Relaxed structures from a DFT study of W (Pm-3n); A15 structure, in tension along [100]

They can include metastable forms, forms that only their symmetry keeps from distorting, and reference structures, such as a clean host or a free molecule. Many lattices were held, and may come from another functional.

The crystal (W), relaxed in r2SCAN with its tensile strain held at 1% and its other strains free:
{"group": "P4_2/mmc", "cell": {"a": 5.041, "c": 5.101}, "sites": [["W", "2c", 0, 0.5, 0], ["W", "2e", 0, 0, 0.25], ["W", "4k", 0.25, 0.5, 0.5]]}

The crystal (W), relaxed in r2SCAN with its tensile strain held at 2.5% and its other strains free:
{"group": "P4_2/mmc", "cell": {"a": 5.027, "c": 5.177}, "sites": [["W", "2c", 0, 0.5, 0], ["W", "2e", 0, 0, 0.25], ["W", "4k", 0.25, 0.5, 0.5]]}

The crystal (W), relaxed in r2SCAN with its tensile strain held at 5% and its other strains free:
{"group": "P4_2/mmc", "cell": {"a": 5.004, "c": 5.303}, "sites": [["W", "2c", 0, 0.5, 0], ["W", "2e", 0, 0, 0.25], ["W", "4k", 0.25, 0.5, 0.5]]}

The crystal (W), relaxed in r2SCAN with its tensile strain held at 7.5% and its other strains free:
{"group": "P4_2/mmc", "cell": {"a": 4.982, "c": 5.43}, "sites": [["W", "2c", 0, 0.5, 0], ["W", "2e", 0, 0, 0.25], ["W", "4k", 0.25, 0.5, 0.5]]}

The crystal (W), relaxed in r2SCAN with its tensile strain held at 10% and its other strains free:
{"group": "P4_2/mmc", "cell": {"a": 4.958, "c": 5.556}, "sites": [["W", "2c", 0, 0.5, 0], ["W", "2e", 0, 0, 0.25], ["W", "4k", 0.2499, 0.5, 0.5]]}

The crystal (W), relaxed in r2SCAN with its tensile strain held at 12.5% and its other strains free:
{"group": "P4_2/mmc", "cell": {"a": 4.932, "c": 5.682}, "sites": [["W", "2c", 0, 0.5, 0], ["W", "2e", 0, 0, 0.25], ["W", "4k", 0.2497, 0.5, 0.5]]}

The crystal (W), relaxed in r2SCAN with its tensile strain held at 15% and its other strains free:
{"group": "P4_2/mmc", "cell": {"a": 4.904, "c": 5.808}, "sites": [["W", "2c", 0, 0.5, 0], ["W", "2e", 0, 0, 0.25], ["W", "4k", 0.249, 0.5, 0.5]]}

The crystal (W), relaxed in r2SCAN with its tensile strain held at 17.5% and its other strains free:
{"group": "P4_2/mmc", "cell": {"a": 4.882, "c": 5.935}, "sites": [["W", "2c", 0, 0.5, 0], ["W", "2e", 0, 0, 0.25], ["W", "4k", 0.2481, 0.5, 0.5]]}

The crystal (W), relaxed in r2SCAN with its tensile strain held at 20% and its other strains free:
{"group": "P4_2/mmc", "cell": {"a": 4.863, "c": 6.061}, "sites": [["W", "2c", 0, 0.5, 0], ["W", "2e", 0, 0, 0.25], ["W", "4k", 0.2473, 0.5, 0.5]]}

The crystal (W), relaxed in r2SCAN with its tensile strain held at 22.5% and its other strains free:
{"group": "P4_2/mmc", "cell": {"a": 4.844, "c": 6.187}, "sites": [["W", "2c", 0, 0.5, 0], ["W", "2e", 0, 0, 0.25], ["W", "4k", 0.2464, 0.5, 0.5]]}

The crystal (W), relaxed in r2SCAN with its tensile strain held at 25% and its other strains free:
{"group": "P4_2/mmc", "cell": {"a": 4.827, "c": 6.313}, "sites": [["W", "2c", 0, 0.5, 0], ["W", "2e", 0, 0, 0.25], ["W", "4k", 0.2457, 0.5, 0.5]]}

The crystal (W), relaxed in r2SCAN with its tensile strain held at 27.5% and its other strains free:
{"group": "P4_2/mmc", "cell": {"a": 4.81, "c": 6.44}, "sites": [["W", "2c", 0, 0.5, 0], ["W", "2e", 0, 0, 0.25], ["W", "4k", 0.245, 0.5, 0.5]]}

The crystal (W), relaxed in r2SCAN with its tensile strain held at 30% and its other strains free:
{"group": "P4_2/mmc", "cell": {"a": 4.794, "c": 6.566}, "sites": [["W", "2c", 0, 0.5, 0], ["W", "2e", 0, 0, 0.25], ["W", "4k", 0.2444, 0.5, 0.5]]}

The crystal (W), relaxed in r2SCAN with its tensile strain held at 35% and its other strains free:
{"group": "P4_2/mmc", "cell": {"a": 4.769, "c": 6.818}, "sites": [["W", "2c", 0, 0.5, 0], ["W", "2e", 0, 0, 0.25], ["W", "4k", 0.2438, 0.5, 0.5]]}

The crystal (W), relaxed in r2SCAN with its tensile strain held at 37.5% and its other strains free:
{"group": "P4_2/mmc", "cell": {"a": 4.756, "c": 6.945}, "sites": [["W", "2c", 0, 0.5, 0], ["W", "2e", 0, 0, 0.25], ["W", "4k", 0.2437, 0.5, 0.5]]}

The crystal (W), relaxed in r2SCAN with its tensile strain held at 40% and its other strains free:
{"group": "P4_2/mmc", "cell": {"a": 4.743, "c": 7.071}, "sites": [["W", "2c", 0, 0.5, 0], ["W", "2e", 0, 0, 0.25], ["W", "4k", 0.2436, 0.5, 0.5]]}

The crystal (W), relaxed in r2SCAN with its tensile strain held at 32.5% and its other strains free:
{"group": "P4_2/mmc", "cell": {"a": 4.781, "c": 6.692}, "sites": [["W", "2c", 0, 0.5, 0], ["W", "2e", 0, 0, 0.25], ["W", "4k", 0.2441, 0.5, 0.5]]}

The crystal (W), relaxed in PBEsol with its tensile strain held at 1% and its other strains free:
{"group": "P4_2/mmc", "cell": {"a": 5.022, "c": 5.082}, "sites": [["W", "2c", 0, 0.5, 0], ["W", "2e", 0, 0, 0.25], ["W", "4k", 0.25, 0.5, 0.5]]}

The crystal (W), relaxed in PBEsol with its tensile strain held at 2.5% and its other strains free:
{"group": "P4_2/mmc", "cell": {"a": 5.007, "c": 5.158}, "sites": [["W", "2c", 0, 0.5, 0], ["W", "2e", 0, 0, 0.25], ["W", "4k", 0.2499, 0.5, 0.5]]}

The crystal (W), relaxed in PBEsol with its tensile strain held at 5% and its other strains free:
{"group": "P4_2/mmc", "cell": {"a": 4.985, "c": 5.283}, "sites": [["W", "2c", 0, 0.5, 0], ["W", "2e", 0, 0, 0.25], ["W", "4k", 0.2499, 0.5, 0.5]]}

The crystal (W), relaxed in PBEsol with its tensile strain held at 7.5% and its other strains free:
{"group": "P4_2/mmc", "cell": {"a": 4.961, "c": 5.409}, "sites": [["W", "2c", 0, 0.5, 0], ["W", "2e", 0, 0, 0.25], ["W", "4k", 0.2498, 0.5, 0.5]]}

The crystal (W), relaxed in PBEsol with its tensile strain held at 10% and its other strains free:
{"group": "P4_2/mmc", "cell": {"a": 4.936, "c": 5.535}, "sites": [["W", "2c", 0, 0.5, 0], ["W", "2e", 0, 0, 0.25], ["W", "4k", 0.2496, 0.5, 0.5]]}

The crystal (W), relaxed in PBEsol with its tensile strain held at 12.5% and its other strains free:
{"group": "P4_2/mmc", "cell": {"a": 4.91, "c": 5.661}, "sites": [["W", "2c", 0, 0.5, 0], ["W", "2e", 0, 0, 0.25], ["W", "4k", 0.2493, 0.5, 0.5]]}

The crystal (W), relaxed in PBEsol with its tensile strain held at 15% and its other strains free:
{"group": "P4_2/mmc", "cell": {"a": 4.884, "c": 5.787}, "sites": [["W", "2c", 0, 0.5, 0], ["W", "2e", 0, 0, 0.25], ["W", "4k", 0.2487, 0.5, 0.5]]}

The crystal (W), relaxed in PBEsol with its tensile strain held at 17.5% and its other strains free:
{"group": "P4_2/mmc", "cell": {"a": 4.862, "c": 5.912}, "sites": [["W", "2c", 0, 0.5, 0], ["W", "2e", 0, 0, 0.25], ["W", "4k", 0.248, 0.5, 0.5]]}

The crystal (W), relaxed in PBEsol with its tensile strain held at 20% and its other strains free:
{"group": "P4_2/mmc", "cell": {"a": 4.843, "c": 6.038}, "sites": [["W", "2c", 0, 0.5, 0], ["W", "2e", 0, 0, 0.25], ["W", "4k", 0.2474, 0.5, 0.5]]}

The crystal (W), relaxed in PBEsol with its tensile strain held at 22.5% and its other strains free:
{"group": "P4_2/mmc", "cell": {"a": 4.824, "c": 6.164}, "sites": [["W", "2c", 0, 0.5, 0], ["W", "2e", 0, 0, 0.25], ["W", "4k", 0.2466, 0.5, 0.5]]}

The crystal (W), relaxed in PBEsol with its tensile strain held at 25% and its other strains free:
{"group": "P4_2/mmc", "cell": {"a": 4.806, "c": 6.29}, "sites": [["W", "2c", 0, 0.5, 0], ["W", "2e", 0, 0, 0.25], ["W", "4k", 0.2459, 0.5, 0.5]]}

The crystal (W), relaxed in PBEsol with its tensile strain held at 27.5% and its other strains free:
{"group": "P4_2/mmc", "cell": {"a": 4.79, "c": 6.415}, "sites": [["W", "2c", 0, 0.5, 0], ["W", "2e", 0, 0, 0.25], ["W", "4k", 0.2454, 0.5, 0.5]]}

The crystal (W), relaxed in PBEsol with its tensile strain held at 32.5% and its other strains free:
{"group": "P4_2/mmc", "cell": {"a": 4.76, "c": 6.667}, "sites": [["W", "2c", 0, 0.5, 0], ["W", "2e", 0, 0, 0.25], ["W", "4k", 0.2449, 0.5, 0.5]]}

The crystal (W), relaxed in PBEsol with its tensile strain held at 35% and its other strains free:
{"group": "P4_2/mmc", "cell": {"a": 4.747, "c": 6.793}, "sites": [["W", "2c", 0, 0.5, 0], ["W", "2e", 0, 0, 0.25], ["W", "4k", 0.2448, 0.5, 0.5]]}

The crystal (W), relaxed in PBEsol with its tensile strain held at 37.5% and its other strains free:
{"group": "P4_2/mmc", "cell": {"a": 4.733, "c": 6.919}, "sites": [["W", "2c", 0, 0.5, 0], ["W", "2e", 0, 0, 0.25], ["W", "4k", 0.2448, 0.5, 0.5]]}

The crystal (W), relaxed in PBEsol with its tensile strain held at 40% and its other strains free:
{"group": "P4_2/mmc", "cell": {"a": 4.721, "c": 7.044}, "sites": [["W", "2c", 0, 0.5, 0], ["W", "2e", 0, 0, 0.25], ["W", "4k", 0.2449, 0.5, 0.5]]}

The crystal (W), relaxed in PBEsol with its tensile strain held at 30% and its other strains free:
{"group": "P4_2/mmc", "cell": {"a": 4.774, "c": 6.541}, "sites": [["W", "2c", 0, 0.5, 0], ["W", "2e", 0, 0, 0.25], ["W", "4k", 0.2452, 0.5, 0.5]]}

The crystal (W), relaxed in RPBE with its tensile strain held at 1% and its other strains free:
{"group": "P4_2/mmc", "cell": {"a": 5.088, "c": 5.149}, "sites": [["W", "2c", 0, 0.5, 0], ["W", "2e", 0, 0, 0.25], ["W", "4k", 0.25, 0.5, 0.5]]}

The crystal (W), relaxed in RPBE with its tensile strain held at 2.5% and its other strains free:
{"group": "P4_2/mmc", "cell": {"a": 5.074, "c": 5.226}, "sites": [["W", "2c", 0, 0.5, 0], ["W", "2e", 0, 0, 0.25], ["W", "4k", 0.2499, 0.5, 0.5]]}

The crystal (W), relaxed in RPBE with its tensile strain held at 5% and its other strains free:
{"group": "P4_2/mmc", "cell": {"a": 5.05, "c": 5.353}, "sites": [["W", "2c", 0, 0.5, 0], ["W", "2e", 0, 0, 0.25], ["W", "4k", 0.2499, 0.5, 0.5]]}

The crystal (W), relaxed in RPBE with its tensile strain held at 7.5% and its other strains free:
{"group": "P4_2/mmc", "cell": {"a": 5.027, "c": 5.481}, "sites": [["W", "2c", 0, 0.5, 0], ["W", "2e", 0, 0, 0.25], ["W", "4k", 0.2499, 0.5, 0.5]]}

The crystal (W), relaxed in RPBE with its tensile strain held at 10% and its other strains free:
{"group": "P4_2/mmc", "cell": {"a": 5.004, "c": 5.608}, "sites": [["W", "2c", 0, 0.5, 0], ["W", "2e", 0, 0, 0.25], ["W", "4k", 0.2498, 0.5, 0.5]]}

The crystal (W), relaxed in RPBE with its tensile strain held at 12.5% and its other strains free:
{"group": "P4_2/mmc", "cell": {"a": 4.978, "c": 5.736}, "sites": [["W", "2c", 0, 0.5, 0], ["W", "2e", 0, 0, 0.25], ["W", "4k", 0.2495, 0.5, 0.5]]}

The crystal (W), relaxed in RPBE with its tensile strain held at 15% and its other strains free:
{"group": "P4_2/mmc", "cell": {"a": 4.952, "c": 5.863}, "sites": [["W", "2c", 0, 0.5, 0], ["W", "2e", 0, 0, 0.25], ["W", "4k", 0.2489, 0.5, 0.5]]}

The crystal (W), relaxed in RPBE with its tensile strain held at 17.5% and its other strains free:
{"group": "P4_2/mmc", "cell": {"a": 4.93, "c": 5.991}, "sites": [["W", "2c", 0, 0.5, 0], ["W", "2e", 0, 0, 0.25], ["W", "4k", 0.2481, 0.5, 0.5]]}

The crystal (W), relaxed in RPBE with its tensile strain held at 20% and its other strains free:
{"group": "P4_2/mmc", "cell": {"a": 4.912, "c": 6.118}, "sites": [["W", "2c", 0, 0.5, 0], ["W", "2e", 0, 0, 0.25], ["W", "4k", 0.2475, 0.5, 0.5]]}

The crystal (W), relaxed in RPBE with its tensile strain held at 22.5% and its other strains free:
{"group": "P4_2/mmc", "cell": {"a": 4.894, "c": 6.245}, "sites": [["W", "2c", 0, 0.5, 0], ["W", "2e", 0, 0, 0.25], ["W", "4k", 0.2468, 0.5, 0.5]]}

The crystal (W), relaxed in RPBE with its tensile strain held at 25% and its other strains free:
{"group": "P4_2/mmc", "cell": {"a": 4.876, "c": 6.373}, "sites": [["W", "2c", 0, 0.5, 0], ["W", "2e", 0, 0, 0.25], ["W", "4k", 0.246, 0.5, 0.5]]}

The crystal (W), relaxed in RPBE with its tensile strain held at 27.5% and its other strains free:
{"group": "P4_2/mmc", "cell": {"a": 4.86, "c": 6.5}, "sites": [["W", "2c", 0, 0.5, 0], ["W", "2e", 0, 0, 0.25], ["W", "4k", 0.2454, 0.5, 0.5]]}

The crystal (W), relaxed in RPBE with its tensile strain held at 32.5% and its other strains free:
{"group": "P4_2/mmc", "cell": {"a": 4.832, "c": 6.755}, "sites": [["W", "2c", 0, 0.5, 0], ["W", "2e", 0, 0, 0.25], ["W", "4k", 0.2447, 0.5, 0.5]]}

The crystal (W), relaxed in RPBE with its tensile strain held at 35% and its other strains free:
{"group": "P4_2/mmc", "cell": {"a": 4.819, "c": 6.883}, "sites": [["W", "2c", 0, 0.5, 0], ["W", "2e", 0, 0, 0.25], ["W", "4k", 0.2446, 0.5, 0.5]]}

The crystal (W), relaxed in RPBE with its tensile strain held at 37.5% and its other strains free:
{"group": "P4_2/mmc", "cell": {"a": 4.806, "c": 7.01}, "sites": [["W", "2c", 0, 0.5, 0], ["W", "2e", 0, 0, 0.25], ["W", "4k", 0.2445, 0.5, 0.5]]}

The crystal (W), relaxed in RPBE with its tensile strain held at 30% and its other strains free:
{"group": "P4_2/mmc", "cell": {"a": 4.845, "c": 6.628}, "sites": [["W", "2c", 0, 0.5, 0], ["W", "2e", 0, 0, 0.25], ["W", "4k", 0.2451, 0.5, 0.5]]}
